Calculated properties

Within r2SCAN meta-GGA, La4AgCu3O4Se4 (P-42m) is found to have a net magnetic moment μ of 0.00 μB per atom.